Simulation summary

formula & case & functional & remark & shortest O–Mo interatomic distance [Å] & Bader charge on the oxygen solute [e] & Voronoi cell volume of the O solute [Å3] \\
\hline
oxygen as an interstitial impurity at the asymmetric 35.4° Σ27 boundary (1 4̄ 1)∥(1̄1 4̄ 5) of bcc molybdenum & site ranked 55 of 87 by stability with a machine-learned interatomic potential (1 = most stable), 0.79 solute atoms/nm² & DFT-r2SCAN & the solute changed the boundary's structure & 1.97 & -1.22 & 12.9 \\